Calculated properties

With r2SCAN, we obtain for monoclinic Cu1 F5 Na1 in C2/c a shortest Cu–F distance of 1.75 Å and a shortest Na–F distance of 2.26 Å.

With r2SCAN+rVV10, we obtain for rhombohedral Cr1 Te8 Zr3 in R-3m a DOS(E_F) (with SOC) of 0.24 per eV per atom.

With r2SCAN, we obtain for Sc4Pt9Al24 in P-1 a free-carrier plasma frequency of 3.22 eV, a √⟨v_F²⟩ of 5.75 ×10⁵ m/s, a ρ_0 × λ of 29.1 ×10⁻¹⁶ Ω m², an ω_p,min of 2.11 eV, a plasma frequency along the direction where it is highest of 3.71 eV and a product of resistivity and electron mean free path along the most favourable axis of 22.9 ×10⁻¹⁶ Ω m².

With r2SCAN, we obtain for tetragonal Cr1 Ga1 Ni14 in P4/mmm a formation energy of -0.05 eV per atom.